With r²SCAN+rVV10, we obtain for the reaction O-H* + WF6 → O-WF5* + HF on amorphous HfO2 with 6.7 OH/nm² (lateral cell area: 1.19 nm²) (remark: this method missed its lab check on barriers; a higher saddle may lie on the way; a lower path may exist; includes a rearrangement of the surface; one patch of a glass that a learned potential made) an activation barrier (from the adsorbed state) of 1.21 eV. With r²SCAN on r²SCAN+rVV10 geometries, we obtain for an isolated slab with 12 metal-atom layers built from bulk ferroelectric Pca21 ZrO2 in the (101) orientation (spontaneous polarization along c, positive termination gains 1 F⁻ and negative termination has 1 O swapped for F, both per 37 Å²) (remark: not checked against measurements) a surface energy (mean of both faces, relative to the crystal and free HF and H2O at 0 K) of 0.99 J/m2, an energy relative to the bulk monoclinic (P21/c) phase and free HF and H2O at 0 K of 240.9 meV per cation, an energy of the crystal that it was cut from relative to the bulk monoclinic (P21/c) phase of 50.0 meV per cation and a vacuum level at the polarization's positive face minus that at its negative face of -0.53 eV. With r²SCAN-D4//ωB97X-D3(BJ), we obtain for the gas-phase reaction e + AlCl2(OSiH3) → SiH3O⁺ + AlCl2⁻ + e (ion-pair formation, rearranged cation) (remark: not checked against measurements) a thermochemical threshold energy at 0 K of 9.72 eV. With hybrid DFT (HSE06), we obtain for Cu incorporated on the Si sublattice in N2OSi2 [Cmc2_1, no. 36] (most favourable atomic arrangement for each defect charge) (remark: not checked against measurements) a lowest principal value of the elastic dipole (positive if it expands the crystal) (charge -3, Fermi level at the valence band top) of 10.7 eV, a middle principal value of the elastic dipole (positive if it expands the crystal) (charge -3, Fermi level at the valence band top) of 16.4 eV and a highest principal value of the elastic dipole (positive if it expands the crystal) (charge -3, Fermi level at the valence band top) of 20.4 eV. With DFT (r2SCAN), we obtain for a Ga atom (bonded to 4 O; 2.98 Å from the defect) at interstitial H (charge -1; as H on metal; nearest metals Zn at 1.7 Å, Zn at 1.7 Å, Ga at 2.8 Å, Ga at 3.0 Å and Ga at 3.4 Å) in amorphous phase of In-Ga-Zn-O with 1:3:2 cation stoichiometry (remark: not checked against measurements; a learned potential made the glass; usually not the lowest form at this charge; without the cell's charged background, about 0.2 eV higher per unit of positive charge; with the core hole its sign may differ) an initial-state Ga 1s binding-energy shift (relative to its element's mean in the defect-free film) of -0.06 eV and an initial-state Ga 1s binding-energy shift (relative to the same atom without the defect) of -0.01 eV. With transition-state theory on r²SCAN+rVV10, we obtain for a single Rh adatom at a close-packed step of Mo(110) (remark: this method missed its lab check on barriers; the slab's magnetism may be an artefact) a rate per path of hopping along the step's foot (25 °C) of 3900 s⁻¹, a rate per path of hopping along the step's foot (100 °C) of 220000 s⁻¹, a rate per path of hopping along the step's foot (250 °C) of 2.3e+07 s⁻¹ and a rate per path of hopping along the step's foot (400 °C) of 3e+08 s⁻¹. With PBE0-D3(BJ), we obtain for the gas-phase reaction GaH2(OiPr) → GaH + iPrOH a magnitude of the transition state's imaginary frequency of 1443 cm-1, a Ga-H distance in the transition state (breaking bond) of 1.639 Å, a Ga-O distance in the transition state (breaking bond) of 1.976 Å and a O-H distance in the transition state (forming bond) of 1.397 Å. Calculations on the gas-phase dissociative ionization e⁻ + Hnacnac → nacnac + H⁺ + 2 e⁻ (parent molecule: N,N'-dimethyl-2,4-pentanediimine (enamine), nacnac: the neutral radical of the N,N'-dimethyl-2,4-pentanediiminato ligand) with PBE0-D3(BJ)//ωB97X-D3(BJ) yield a thermochemical threshold energy at 0 K of 17.45 eV. With ωB97M-V//r²SCAN+rVV10, we obtain for Mo(CO)6 adsorbed on a full inhibitor layer of aniline (bound by aniline + OH* → C6H6N* + H2O; 4.5 per nm²) on amorphous Al2O3 with 7.2 OH/nm² (lateral cell area: 1.11 nm²) (remark: not checked against measurements; one patch of a glass that a learned potential made; the slab has a lower form) a molecular adsorption energy (negative if bound) of -0.40 eV. With ωB97X-D3(BJ), we obtain for gaseous Si(nPr)⁻ (triplet, anion of: propylsilicon) a zero-point energy of 2.521 eV. With r²SCAN+rVV10, we obtain for a stepped W(110) surface with a single Pd adatom at a close-packed step (remark: the slab's magnetism may be an artefact) an energy at the step's foot relative to the terrace of -0.262 eV. With DFT (r2SCAN), we obtain for Ru [P6_3/mmc, no. 194] ([0001] tensile test at a constant confining pressure of 8 GPa, other stresses relaxed, stress and strain measured from the hydrostatically compressed state) a volume change (at 1% tensile strain) of 0.5 %, a volume change (at 2.5% tensile strain) of 1.4 %, a volume change (at 5% tensile strain) of 2.9 % and a volume change (at 7.5% tensile strain) of 4.5 %. With HSE06 on r²SCAN geometries, we obtain for Bi-doped 4H-SiC (P6₃mc, 3.0×10²¹ cm⁻³, 6.25% of C sites substituted) (periodically repeated neutral dopants, h site coordinated by 4 Si, r2SCAN lattice constants of the pristine host, site symmetry 3m, no SOC) (remark: not checked against measurements; another form is close in energy, and other methods may prefer it; the valence band edge is ill-defined) a computed mean energy of the second-lowest majority-spin impurity band in the gap (above the valence band edge) of 1.25 eV, a computed bottom of the second-lowest majority-spin impurity band in the gap (above the valence band edge) of 0.29 eV, a computed top of the second-lowest majority-spin impurity band in the gap (above the valence band edge) of 2.37 eV, a filling of the second-lowest majority-spin impurity band in the gap of 89 %, a share on Bi of the second-lowest majority-spin impurity band in the gap of 28 % and a share on Bi's neighbors of the second-lowest majority-spin impurity band in the gap of 26 %. With a collision-limit estimate on ωB97M(2)//PBE0-D3(BJ), we obtain for the gas-phase reaction WHF5 → WF5 + H (remark: not checked against measurements) a log10 of an upper bound on the high-pressure rate constant in s⁻¹ (200 °C) of -5.0, a log10 of an upper bound on the high-pressure rate constant in s⁻¹ (300 °C) of -1.1 and a log10 of an upper bound on the high-pressure rate constant in s⁻¹ (400 °C) of 1.6. With PBE0-D3(BJ)//ωB97X-D3(BJ), we obtain for the gas-phase dissociative ionization e⁻ + pyrrolidine → C4H8N⁺ (SMILES [CH]1CCCN1) + H + 2 e⁻ a thermochemical threshold energy at 0 K of 8.96 eV. Calculations on an O atom (bonded to 3 In and 1 Zn; 3.67 Å from the defect) at interstitial H (charge -1; as a hydroxyl; nearest metals Zn at 2.4 Å, In at 2.6 Å, Zn at 2.6 Å, In at 2.7 Å and Zn at 2.9 Å) in amorphous phase of In-Ga-Zn-O with 5:1:3 cation stoichiometry with HSE06 on r²SCAN geometries (remark: such values missed their lab check; a learned potential made the glass; it may ionize in a larger cell; metals trap two of the electrons, and in HSE06 such forms are almost never as stable as charge +1; includes a lasting rearrangement of the glass) yield a quadrupole coupling C_Q of ¹⁷O of -2.63 MHz. With RPBE, we obtain for Ru replacing Al at the (112)[1-10] STGB in θ-CuAl2 (solute concentration at the boundary of 1 atom/0.83 nm²) (remark: not checked against measurements; a lower, rearranged form isn't counted; the fracture surfaces are metastable) a Rice-Wang change in the work of separation per solute atom (negative if embrittling) (solute left where the cleavage finds it) of 0.93 eV. Calculations on a Pt atom (in C2H6Pt; bonded to 2 C, and to 2 Si of the surface) of reacted Pt(MeCp)Me3 (split into C8H13Pt (on Si) and CH3 (on Si)) on adsorbate-free Si(100) with buckled Si-Si dimers in a p(2×2) arrangement (adsorbed at an areal density of 0.85/nm²) with r²SCAN+rVV10 (remark: other products may be lower) yield a shortest bond length Pt-C of 2.06 Å, a longest bond length Pt-C of 2.10 Å, a shortest bond length Pt-Si (to the surface) of 2.37 Å, a longest bond length Pt-Si (to the surface) of 2.51 Å and a height above the adsorbate-free surface's top heavy atom of 1.5 Å. Calculations on the reaction AsH3(g) + H* → AsH2* + H2(g) (exchange with a surface group; the molecule's H atom bonds to the surface group's H atom, and the rest of the molecule stays on the surface) at a surface P atom on H-covered InP(001)-2×2 (a single H on every dimer, surface cell of 1.39 nm²) with HSE06-D3(BJ)//r²SCAN+rVV10 (remark: not checked against measurements) yield an adsorption energy before reaction (negative if bound) of -0.49 eV, a reaction energy (from the separated reactants to the separated products) of 0.33 eV, a reaction energy (from the separated reactants to the adsorbed products, before desorption) of 0.22 eV and a desorption energy of the gaseous product of 0.11 eV. Calculations on the reaction Al(C2H5)I2* → AlI2* + C2H5* on Al-terminated Al3Ta(110) with harmonic transition-state theory on rev-vdW-DF2 (remark: this method missed its lab check on barriers) yield a log10 of the forward rate constant in s⁻¹ (200 °C) of 5.3, a log10 of the forward rate constant in s⁻¹ (300 °C) of 6.6, a log10 of the forward rate constant in s⁻¹ (400 °C) of 7.5, a log10 of the backward rate constant in s⁻¹ (300 °C, per site at unit coverages) of 9.8 and a log10 of the reaction probability per collision from the gas (300 °C) of 0.0. Calculations on polar orthorhombic (Pca21) HfO2 with Al on 12.5% of the cation sites and compensating vacancies on 3.12% of the O sites, with the dopants filling adjacent cation planes in turn, normal to the polar phase's c axis (stress-free, Hf28Al4O62 cell, single domain, axis 1 the long one and 3 along the polarization as counted from fluorite) with hybrid DFT (HSE06) (remark: not checked against measurements) yield a piezoelectric constant e33 of -1.30 C/m², a piezoelectric constant e31 of -2.50 C/m², a piezoelectric constant e32 of -1.38 C/m², a piezoelectric constant e15 of -0.49 C/m² and a piezoelectric constant e24 of 0.72 C/m². Calculations on the elementary step CHCOH* + * → CCOH* + H* on Rh(211) with RPBE//rev-vdW-DF2 (remark: not checked against measurements) yield a reaction energy (each species adsorbed separately) of -0.29 eV. Calculations on substitutional W at the Pt site 4.0 Å below the Si-terminated PtSi(011) surface (indexed with b < a < c) with rev-vdW-DF2 (remark: this method missed its lab check on pure metals) yield a substitution energy (W taken from solid W, Pt returned to solid Pt) of 1.48 eV. With scalar-relativistic r²SCAN, we obtain for the silver–tantalum neutral-atom pair in isolation (most stable electronic state found, E = 0 for the dissociated atoms) (remark: not checked against measurements) an interaction energy (0.9 Å apart) of 397.9 eV and an interaction energy (1 Å apart) of 242.5 eV.